Calculated properties

According to r2SCAN+D3(BJ), a K-for-Li substitution in triclinic LiO8 in #2 (1 out of 4) has an average of the 6 shortest interatomic distances from the doping site of 2.731 Å and a relative change in mean atomic volume of 13.42 %.

At the DFT-r2SCAN level, a Cd-for-Co substitution in rhombohedral Cr2CoGaO6 in #146 (1 out of 4) shows an average of the 6 shortest interatomic distances from the doping site of 2.245 Å.

According to DFT-r2SCAN, Bi substituting for Si in MgSiO3 post-perovskite in Cmcm (25% Bi) has an average of the 6 shortest interatomic distances from the doping site of 2.366 Å and a relative change in mean atomic volume of 28.40 %.

According to DFT-r2SCAN, Cu substituting for Fe in cubic BaFeO3 in Pm-3m (1 in 7) (remark: doubtful) has an average of the 6 shortest interatomic distances from the doping site of 2.090 Å.